DFT results

CdZnSn2Sb4 (I-4), interstitial phosphorus (P_i) by a hydrogen-like model (on r2SCAN+rVV10's band mass) (remark: a hydrogen-like estimate) -> E_A − E_V 0.01 eV, deepest defect transition level, from the nearer of the VBM and CBM 0.01 eV
cinnabar-type HgSe (P3221), Cu on Hg's site by r2SCAN+rVV10, against HSE06's band edges -> E_A − E_V 0.66 eV, deepest defect transition level, from the nearer of the VBM and CBM 0.66 eV, defect emission peak energy 0.56 eV, classical energy barrier to non-radiative capture at the defect 0.39 eV